DFT (r2SCAN) gives a boron substitutional next to the iron interstitial in Si (charge 0, C3v symmetry, local vibrational mode: the 2nd highest of 2 found about its light atoms, 2-fold degenerate) (remark: further local modes may be missing) a mode kinetic energy fraction on the defect B of 0.70, a mode KE fraction on one Si at 2.12 Å from defect B (max. of 3 values) of 0.08, a mode KE fraction on one Si at 2.12 Å from defect B (2nd highest of 3 values) of 0.08 and a fraction of the mode's kinetic energy on a Si atom 2.12 Å from the defect's B atom (3rd largest fraction among 3 such atoms) of 0.08.

DFT (r2SCAN) gives a carbon-on-silicon antisite defect next to substitutional phosphorus on the silicon site in 4H-SiC (4H polytype, charge +1, C1 symmetry, local vibrational mode: the 5th highest of 7, mostly of atoms other than the defect's C and P, in a phonon gap) an E_kin(atom)/E_kin(mode) for C at 1.68 Å from the defect C (smaller ratio of 2 such atoms) of 0.05.

DFT (r2SCAN) predicts that substitutional lithium on the gallium site next to substitutional silicon on the gallium site in GaN (charge -1, Cs symmetry, local vibrational mode: the 2nd highest of 5 found about its light atoms, mainly a stretch of N-Si) (remark: further local modes may be missing; may lie within the host's longitudinal optical band) has a modal KE fraction (N neighbour, 1.79 Å from defect Si) of 0.29, a mode kinetic energy fraction on the larger contributor of 2 nearby N atoms of 0.14, a mode kinetic energy fraction on the defect Si of 0.14, a modal KE fraction (nearby N, lower value of 2) of 0.07, a mode kinetic energy fraction on N at 1.80 Å from the defect Si atom (higher value of 2 such neighbors) of 0.05 and a fractional contribution to the mode's kinetic energy from the smaller contributor of 2 nitrogen atoms 1.80 Å from the defect's silicon of 0.04.

DFT (r2SCAN) predicts that the hydrogen interstitial in corundum (Al2O3) (charge -1, S6 symmetry, local vibrational mode: the highest of 2, an asymmetric Al-H-Al stretch) has a mode kinetic energy fraction on the defect H of 0.98 and a polar angle θ of the displacement relative to c (defect H) of 0 °.

DFT (r2SCAN) gives Mg on Hf's site next to Si on Hf's site in monoclinic HfO2 [P21/c] (charge -2, C1 symmetry, local vibrational mode: the highest of 2, mainly a stretch of O-Si) a modal KE fraction (O neighbour, 1.64 Å from defect Si) of 0.48, a mode kinetic energy fraction on the defect Si of 0.36 and a modal KE fraction (O neighbour, 1.65 Å from defect Si) of 0.10.

DFT (r2SCAN) gives substitutional silicon on the gallium site next to substitutional silicon on the gallium site in InGaZnO4 [#10] (Ga and Zn ordered in rows, charge +2, Ci but nearly C2h symmetry, local vibrational mode: the 7th highest of 8) a fraction of the mode's kinetic energy on an O atom 1.66 Å from the defect's Si (largest fraction among 4 such atoms) of 0.23, a kinetic energy distribution (KED) fraction for the 2nd most contributing of 4 O atoms located 1.66 Å from the defect Si of 0.19, a mode kinetic energy fraction on O at 1.66 Å from the defect Si atom (3rd highest value among 4 such neighbors) of 0.17, a fraction of the mode's kinetic energy on one O atom 1.66 Å from the defect Si (4th largest among 4 such O atoms) of 0.14, a proportion of the vibrational mode's kinetic energy carried by one atom of the defect's silicon pair of 0.07 and a modal KE fraction on the other defect Si of 0.06.

DFT (r2SCAN) gives a vacancy of Zr next to interstitial H in HfZrO4 [Pc] (polar orthorhombic phase, Hf and Zr in alternate (001) planes, charge -3, C1 symmetry, local vibrational mode: the highest of 2, mainly a stretch of O-H) a mode kinetic energy fraction on the defect H of 0.94 and a modal KE fraction (O neighbour, 0.97 Å from defect H) of 0.06.

DFT (r2SCAN) gives substitutional fluorine on the oxygen site next to substitutional phosphorus on the silicon site in α-quartz SiO2 [#154] (charge 0, C1 symmetry, local vibrational mode: the 2nd highest of 3, mainly a stretch of Si-F, in a phonon gap) a mode kinetic energy fraction on the defect F of 0.43, a kinetic energy fraction of the mode localized on a Si neighbor at 1.57 Å from the defect F of 0.38, a modal KE fraction (O neighbour, 1.63 Å from defect P) of 0.05, a modal KE fraction (O neighbour, 1.64 Å from defect P) of 0.03 and a polar angle θ of the displacement relative to c (defect F) of 45 °.

DFT (r2SCAN) gives substitutional aluminum on the silicon site next to a silicon-on-nitrogen antisite defect in β-Si3N4 (charge +2, C1 symmetry, local vibrational mode: the 2nd highest of 3, mostly of atoms other than the defect's Al, in a phonon gap) a modal KE fraction (N neighbour, 2.06 Å from defect Al) of 0.34, a kinetic energy fraction of the mode localized on a N atom near the defect of 0.26, a kinetic energy fraction of the mode localized on a Si atom near the defect of 0.08 and a modal KE fraction (N neighbour, 1.89 Å from defect Al) of 0.06.

DFT (r2SCAN) gives substitutional aluminum on the yttrium site next to substitutional silicon on the yttrium site in cubic Y2O3 [#206] (charge -1, C1 symmetry, local vibrational mode: the 4th highest of 5 found about its light atoms, mostly of atoms other than the defect's Si and Al) (remark: the structure may be metastable in r2SCAN; may lie within the host's longitudinal optical band) a mode kinetic energy fraction on the top contributor of 3 nearby O atoms of 0.22, a modal KE fraction (O neighbour, 1.84 Å from defect Al) of 0.13, a mode kinetic energy fraction on the defect Al of 0.09, a normalized kinetic energy distribution (KED) weight of the O atom contributing 2nd most to the mode out of 3 nearby of 0.07, a squared amplitude of the normalized mass-weighted eigenvector on a nearby O atom (3rd largest value among 3 such atoms) of 0.05 and a modal KE fraction (O neighbour, 1.79 Å from defect Al) of 0.05.